| Compound | Symmetry | System | Method | Remark | Specific surface energy [J m⁻²] |
|---|---|---|---|---|---|
| Nb4CN | P21/m | (010) surface, 7.8 Å film | DFT-PBEsol | - | 3.1 |
| ZrCuSiP | P4/nmm | (100) surface, 3.6 Å film | DFT-r2SCAN | doubtful: it includes the strain energy of another functional's geometry | 1.7 |
| (11-20)-oriented Hg2CdS3 surface | P3m1, no. 156 | 8.3 Å thick | Stillinger-Weber (force field) | - | 0.7 |
| (11-20)-oriented Co2NbScSb2 surface | R3m, no. 160 | 4.2 Å thick | PET-OMat-S (machine-learned potential) | - | 1.5 |
| (001)-oriented NbYO4 surface | P2/c, no. 13 | 8.0 Å thick | DFT (LDA) | doubtful: it includes the strain energy of another functional's geometry | 1.4 |
| NaMoSO | R3m | (11-20) surface, 6.1 Å film | DFT-PBEsol | doubtful: the cells may differ in a second way, such as a distortion that only some of them made, so their differences needn't come from the stated change | 0.4 |
| (11-20)-oriented VHfN2 surface | P-6m2, no. 187 | 7.3 Å thick | DFT-r2SCAN | - | 2.2 |
| (010)-oriented Nb3CN2 surface | Immm, no. 71 | 4.4 Å thick | PET-OMat-S (machine-learned potential) | - | 1.1 |